DFT results

With r²SCAN, we obtain for monoclinic Ba2PtRhO6 (C2/m) a net moment of 0.1 μB per atom.